DFT results

compound & space group & system & functional & remark & result \\
\hline
Ta$_2$CuPtAl$_4$ & Cmmm & - & PBE & - & density 9.511 g/cm³; mean distance to the nearest neighbour 2.743 Å; mean distance from Cu to its 12 nearest neighbours 2.827 Å; mean distance from Pt to its 12 nearest neighbours 2.826 Å \\
chalcopyrite silver selenogallate(110) & - & 6.4 Å slab & PBEsol & - & electron affinity 4.3 eV \\
ordered In$_{0.5}$Al$_{0.5}$As$_{0.5}$Sb$_{0.5}$ & R3m & S on the As site, substitution level 1/7 & PBE & doubtful: it includes the strain energy of another functional's geometry & substitution energy 0.3 eV \\
VSeO$_4$ & P2$_1$/c & - & r2SCAN & - & largest spin moment on one atom 0.701 μB \\
CoPd(11$\bar{2}$0) & R$\bar{3}$m & 6.7 Å slab & EAM (force field) & - & surface energy 1.9 J/m² \\
MnAu$_4$(110) & I4/m & 13.6 Å slab & LDA & doubtful: it includes the strain energy of another functional's geometry & surface energy 2.0 J/m² \\
ordered Ga$_{0.5}$Al$_{0.5}$N & P3m1 & neutral Ga vacancy (site 1 of 2), simulation box of 32 atoms & HSE06 & doubtful & calculated widest gap near the Fermi level 1.111 eV \\
Nb2C & P-3m1 & (10-10) surface, 21.7 Å film & revPBE & - & work function 2.6 eV \\
TiMoSe$_4$ & - & isolated sheet & revPBE & - & calculated band gap 0.0 eV \\
Sn$_3$SSe$_5$ & P31m & neutral Sn vacancy, 27-atom cell, chemical potentials of the pure elements & r²SCAN+D3(BJ) & doubtful: the cell, or its vacuum, may be too small for this result & defect formation energy 3.4 eV \\
Ga3Al2AsSb4 & Imm2 & (100) surface, 6.4 Å film & PBEsol & - & surface energy 0.6 J/m² \\
ordered Hf$_{0.5}$Ti$_{0.5}$S$_2$ & P$\bar{3}$m1 & Sc on the Ti site, substitution level 1/4 & rev-vdW-DF2 & - & calculated widest gap near the Fermi level 0.324 eV; calculated gap between filled and empty levels 0.000 eV \\
sodium chromate(VI) (Na$_2$CrO$_4$) & Cmcm & - & HSEsol & - & calculated band gap 4.1 eV \\
hexagonal close-packed rhenium(10$\bar{1}$0) & - & 11.9 Å slab & r2SCAN & - & density of states within about 0.2 eV of the Fermi level 0.799 states/eV per atom \\
Si3C & R3m & (11-20) surface, 6.6 Å film & PBEsol & - & work function 4.8 eV \\
ordered WS$_{0.5}$Se$_{1.5}$ & P3m1 & - & r²SCAN+D3(BJ) & - & lattice constant a 3.263 Å; lattice constant c 12.90 Å \\
Sc$_4$AlInN$_6$ & Cmmm & neutral Al-on-Sc antisite (site 1 of 2), 24-atom cell, chemical potentials of the pure elements & WC & doubtful: it includes the strain energy of another functional's geometry & defect formation energy 2.1 eV \\
Zr$_6$CuBi$_2$ & P$\bar{6}$2m & Hf on the Zr site (11-fold site), 8.33% Hf-doped & PBE & - & lattice constant a 7.847 Å; lattice constant c 3.799 Å; mean distance from the doped site to its 11 nearest neighbours 3.219 Å; change in volume per atom -0.117 % \\
SrCdAs$_2$O$_7$ & P$\bar{1}$ & - & PBEsol & - & energy of formation -1.7 eV per atom \\
La$_2$TiBiO$_6$ & R3 & neutral La vacancy (site 2 of 2), 30-atom cell, chemical potentials of the pure elements & PBE & - & defect formation energy 4.0 eV \\
Nb$_3$Sb & P4$_2$/mmc & with -1.6% equibiaxial strain applied parallel to (001) & PBEsol & - & lattice constant a 5.151 Å; lattice constant c 5.296 Å \\
ordered Sn$_{0.5}$Ge$_{0.5}$O$_2$(100) & Cmmm & 12.9 Å slab & PBEsol & - & electron affinity 7.2 eV \\
Cd5SSe2Te2 & R3m & (11-20) surface, 8.9 Å film & PBE+D3 & doubtful: it includes the strain energy of another functional's geometry & surface energy 0.4 J/m² \\
titanium trialuminide (TiAl$_3$) & C2/m & - & r2SCAN & - & density of states within about 0.4 eV of the Fermi level 0.546 states/eV per atom \\